Computed values

amorphous HfO2 with 6.7 F per nm², reaction HfBr* + F* + SiBr4(g) → HfBr2* + SiFBr3(g) at a top Hf atom (originally bonded to 5 F and 1 O), 1.19 nm² cell; rev-vdW-DF2//r2SCAN+rVV10 (remark: not checked against measurements; a state may be metastable; one patch of a glass that a learned potential made; the surface is metastable, as it has a lower form); ΔE of ligand uptake: -0.15 eV
fluorinated α-Al2O3(0001), with 15.3 F per nm², reaction Al* + F* + H2(g) → AlH* + HF(g) at a top Al atom (originally bonded to 3 O and 3 F), 1.37 nm² cell; rev-vdW-DF2//r2SCAN+rVV10 (remark: not checked against measurements); ΔE of ligand uptake: 1.99 eV